Calculated properties

ferroelectric orthorhombic HfO2, W(Hf), charge -2, spin 1, about C1 symmetry, nucleus: W with 6 O at 2.09 to 2.32 Å and 1 Hf at 2.88 Å, part of the defect and with the most spin | HSE06 hybrid DFT (remark: transition-metal guests' couplings missed their lab check; this charge is never the stable one; much of the isotropic part may be the PAW potential's error; the PAW potential made test molecules' isotropic parts too large; the electron may be partly the host's own; the orbital term is left out, and may be large; the isotropic part lacks core polarization; in a test radical the isotropic part was over 25% off the all-electron value) | tungsten-183 principal hyperfine parameter of least magnitude -134 MHz | tungsten-183 principal hyperfine parameter (middle by magnitude) -150 MHz | ¹⁸³W hyperfine coupling A_zz (principal component with the largest absolute value) -161 MHz
indium gallium zinc oxide InGaZnO4 (P2/m, No. 10), (Vac(Ga)–W(In)) defect complex, Ga and Zn ordered in rows, charge -1, spin 1/2, on the In site with 6 O at a mean 2.19 Å, about C1 symmetry, nucleus: W with 6 O at 1.80 to 2.10 Å, part of the defect and with the most spin | HSE06 hybrid DFT (remark: transition-metal guests' couplings missed their lab check; sensitive to the k-mesh; much of the isotropic part may be the PAW potential's error; the PAW potential made test molecules' isotropic parts too large; the orbital term is left out, and may be large; the isotropic part lacks core polarization; in a test radical the isotropic part was over 25% off the all-electron value) | tungsten-183 principal hyperfine parameter of least magnitude -75.5 MHz | tungsten-183 principal hyperfine parameter (middle by magnitude) -83.8 MHz | ¹⁸³W hyperfine coupling A_zz (principal component with the largest absolute value) -183 MHz